Compound & Symmetry & Theory & Volume [Å³ per atom] \\
\hline
MgCd3SeTe3 & P3m1, no. 156 & LDA & 31.9 \\